Computed values

* hexagonal WAl5 in P6_322, lead on the tungsten site (Pb_W), site fraction 1/8: optB86b-vdW density of states N(E) averaged over approximately E_F ± 0.4 eV 0.306 states/eV per atom
* Ti2RhPtGa2 in P-6m2: PBEsol density of states N(E) averaged over approximately E_F ± 0.4 eV 0.604 states/eV per atom
* SrPt2In3 in Cmcm: SG4 density of states N(E) averaged over approximately E_F ± 0.4 eV 0.363 states/eV per atom
* CuMn2S4 in Fd-3m, N substituting for S, 12.5% N: r2SCAN density of states N(E) averaged over approximately E_F ± 0.4 eV 0.281 states/eV per atom, DOS spin polarization near E_F 79.33 %, total magnetic moment per cell 12.99 μ_B, largest local spin magnetic moment μ_spin 3.045 μ_B
* rhombohedral Ti2Mo2C3 in R-3m, neutral molybdenum monovacancy (V_Mo), cell size N_atoms = 28: HSEsol density of states N(E) averaged over approximately E_F ± 0.4 eV 0.275 states/eV per atom
* triclinic Pt5Se7Te3 in P1, bromine on the tellurium site (Br_Te) (site 3 of 3), site fraction 1/6: r2SCAN+D3(BJ) density of states N(E) averaged over approximately E_F ± 0.4 eV 0.309 states/eV per atom
* triclinic Nb9Te16Se2 in P1, close dopant pair: HSE06 density of states N(E) averaged over approximately E_F ± 0.4 eV 0.344 states/eV per atom
* Hf2ZrAgN in P2/m, P substituting for N, 1 in 6: r2SCAN density of states N(E) averaged over approximately E_F ± 0.4 eV 0.551 states/eV per atom
* TiSnS2Se2 in Imm2: optB88-vdW density of states N(E) averaged over approximately E_F ± 0.4 eV 0.293 states/eV per atom
* tetragonal Ni4AuGa3 in P4/mmm, neutral gold monovacancy (V_Au), cell size N_atoms = 32: LDA density of states N(E) averaged over approximately E_F ± 0.4 eV 0.510 states/eV per atom
* TaSn2S2Se4 in P3m1: HSEsol density of states N(E) averaged over approximately E_F ± 0.4 eV 0.198 states/eV per atom
* orthorhombic BaZn5 in Cmcm: rVV10 density of states N(E) averaged over approximately E_F ± 0.4 eV 0.403 states/eV per atom
* tetragonal LaNbPO in P4/nmm, sulfur on the oxygen site (S_O), site fraction 1/8: WC density of states N(E) averaged over approximately E_F ± 0.4 eV 0.387 states/eV per atom
* In4Ga2N5As in P1, neutral Ga interstitial, 24-atom cell: r2SCAN (remark: doubtful: a label or description may not fit the structure that was computed) density of states N(E) averaged over approximately E_F ± 0.4 eV 0.145 states/eV per atom
* tetragonal Sc3ZrPd12 in P4/mmm, neutral zirconium on the palladium site (Zr_Pd) (site 2 of 5), cell size N_atoms = 32: r2SCAN density of states N(E) averaged over approximately E_F ± 0.4 eV 0.455 states/eV per atom
* orthorhombic PdPt5Ge3 in Amm2: r2SCAN+SOC density of states N(E) averaged over approximately E_F ± 0.4 eV 0.237 states/eV per atom
* L12 Pt3Sn in Pm-3m, chromium on the tin site (Cr_Sn), site fraction 1/8: HISS density of states N(E) averaged over approximately E_F ± 0.4 eV 0.354 states/eV per atom, DOS spin polarization near E_F -0.92 %, total magnetic moment per cell 6.436 μ_B, largest local spin magnetic moment μ_spin 3.859 μ_B
* trigonal Pt2Al3 in P-3m1, zinc on the platinum site (Zn_Pt), 3.57% Zn doping: r2SCAN density of states N(E) averaged over approximately E_F ± 0.4 eV 0.163 states/eV per atom
* VSe2 in Cmcm: LDA density of states N(E) averaged over approximately E_F ± 0.4 eV 0.515 states/eV per atom, DOS spin polarization near E_F -23.88 %, largest local spin magnetic moment μ_spin 0.948 μ_B
* tetragonal CaScSn6 in P4/mmm: PBEsol density of states N(E) averaged over approximately E_F ± 0.4 eV 0.464 states/eV per atom
* tetragonal Mg2Ir5AlB2 in P4/mbm: LDA density of states N(E) averaged over approximately E_F ± 0.4 eV 0.307 states/eV per atom
* Ir3PtGe4 in Pm, Cu substituting for Ir (site 1 of 3), 1 in 12: rev-vdW-DF2 density of states N(E) averaged over approximately E_F ± 0.4 eV 0.264 states/eV per atom
* orthorhombic ZrPd3Ge2 in Pmc2_1, titanium on the zirconium site (Ti_Zr), site fraction 1/4: HSE06 density of states N(E) averaged over approximately E_F ± 0.4 eV 0.405 states/eV per atom
* monoclinic Sc2BiTe in C2/m: LDA density of states N(E) averaged over approximately E_F ± 0.4 eV 0.608 states/eV per atom